Calculated properties

1. MgZnSe2 (P-4m2), interstitial Mo, an ordered alloy: r2SCAN+rVV10 (remark: the spin is unsure; a lower state may be missing) m_loc(Mo), q = +2, PAW-sphere projection 1.65 Bohr magnetons, m_loc(Mo), q = +1, PAW-sphere projection 0.88 Bohr magnetons, m_loc(Mo), q = -1, PAW-sphere projection 2.40 Bohr magnetons